Compound; System; Functional; Remark; Infrared band strength per cell for out-of-plane polarisation [km/mol]
amorphous SiO2 with 4.1 OH per nm²; "band of the rock of CH3 bonded to Si (the highest in wavenumber of 3 such; 2 modes per cell) at the reacting site after the step O-H* + O-SiMe2(NMe2)* → (O)2SiMe2* + HNMe2 (earlier: SiMe2(NMe2)2 binds at O-H and loses NMe2 as HNMe2), 1.5 nm² cell"; rev-vdW-DF2; "not checked against measurements; one small patch, and a learned potential made the glass; the product may have lower forms"; 24